Within r2SCAN, Cs4B5C25 [Amm2] is found to have a ΔHf of -0.1 eV atom⁻¹.
Within r2SCAN, rhombohedral Li4Zn3S5 [R3m] is found to have a ΔHf of -1.2 eV atom⁻¹.
Within r2SCAN+rVV10, monoclinic tetrafluorodiborane (B2F4) [P21/c] is found to have a ΔHf of -2.5 eV atom⁻¹.
tetragonal MgBeSe2 [I-42d] was studied in r2SCAN, where its ΔHf equals -1.2 eV atom⁻¹.
Within r2SCAN, tetragonal ordered InSb0.25As0.5P0.25 [P-42m] is found to have a ΔHf of -0.3 eV atom⁻¹.
Within r2SCAN, hexagonal Sc3Co11B4 [P6/mmm] is found to have a ΔHf of -0.3 eV atom⁻¹.
Within r2SCAN, In2Mo5O10 [C2/m] is found to have a ΔHf of -1.7 eV atom⁻¹.
trigonal Pd2Cu [P-3m1] was studied in revTPSS, where its ΔHf equals -0.1 eV atom⁻¹.
Within r2SCAN, hexagonal NaTa2N3 [P63/mmc] is found to have a ΔHf of -1.1 eV atom⁻¹.
Within r2SCAN, orthorhombic AlTi2O5 [Cmcm] is found to have a ΔHf of -3.2 eV atom⁻¹.
orthorhombic HfTa2Co2CuInSn2 [Amm2] was studied in r2SCAN, where its ΔHf equals 0.0 eV atom⁻¹.
Within PBEsol, orthorhombic Cs2Au3Se4 [Fmmm] is found to have a ΔHf of -0.4 eV atom⁻¹.
Within r2SCAN+rVV10, orthorhombic dibismuth tetroxide (BiO2) [Pna21] is found to have a ΔHf of -1.2 eV atom⁻¹.
rhombohedral SrLaY2NiBi3S [R3m] was studied in r2SCAN+rVV10, where its ΔHf equals -1.3 eV atom⁻¹.
Within r2SCAN+rVV10, triclinic Li3Nb4O12 [P1] is found to have a ΔHf of -2.7 eV atom⁻¹.
hexagonal Nb12Al4SiC6P [P-6] was studied in r2SCAN, where its ΔHf equals -0.6 eV atom⁻¹.